α-cristobalite SiO2(101) with 4.9 single silanols per nm², band of the Si-O stretch of OH bonded to Si (mixed with the motion of the slab's own bonds; 3 modes per cell) at the reacting site after the step Hf-O-H* + ZnEt2 → Hf-O-ZnEt* + C2H6 (earlier: HfCl4 binds at O-H and loses Cl as HCl, then H2O replaces the grafted group's Cl with OH, releasing HCl (three times)), 1.6 nm² cell
functional: rev-vdW-DF2
remark: not checked against measurements; the product may have lower forms
infrared band strength per cell for out-of-plane polarisation: 52 km/mol